Calculated properties

According to transition-state theory on rev-vdW-DF2//r²SCAN+rVV10, the reaction MoCl5 → MoCl4* + Cl* at a full inhibitor layer of (3-aminopropyl)triethoxysilane (bound by APTES → SiC7H18NO2* + C2H5O*; 1.3 per nm²), less one molecule per cell, on clean W(110) (1.48 nm² cell, gas at 10 Pa) (remark: not checked against measurements; its electronic state is in doubt; other bonds change too; the product can fall back, so it assumes a further step that takes 1 s; with estimated vibrations) has a log10 of the net rate per site in s⁻¹, ignoring competing reactions (250 °C) of 3.8, a log10 of the net rate per site in s⁻¹, ignoring competing reactions (400 °C) of 3.3 and a log10 of the net rate per site in s⁻¹, ignoring competing reactions (550 °C) of 2.9.